Computed values

Within B3LYP-D4/C-PCM, the fifth transition state in the aqueous cleavage of the V-O bond of VO(OH)2-OVO(OH)2 (a cluster model of V2O5) by H2O2 (keeping its O-O bond) (3 further explicit waters, etchant at 1 mol/L, a path on which the metal first binds the new group; at this point: V-O breaks) is found to have a V–O distance to the leaving group of 2.886 angstrom and an unsigned wavenumber of the imaginary mode of 79 cm-1.
gaseous VOF⁺ (doublet, cation of: fluorooxovanadium) was studied in ωB97X-D3(BJ), where its d(V–O) equals 1.513 angstrom, its d(V–F) equals 1.708 angstrom and its F-V-O bond angle equals 117 deg.
gaseous VOF2⁻ (triplet, anion of: difluorooxovanadium) was studied in ωB97X-D3(BJ), where its d(V–O) equals 1.621 angstrom, its distance between the central V atom and a coordinating F atom equals 1.870 angstrom, its angle F-V-F equals 112 deg and its F-V-O bond angle equals 124 deg.
gaseous V(O)Me3 was studied in PBE0-D3(BJ), where its d(V-O), centre to ligand equals 1.554 angstrom, its d(V-C), centre to ligand equals 2.003 angstrom, its q_IAO of the central V equals 1.37 e and its q_Bader(V), central atom equals 1.93 e.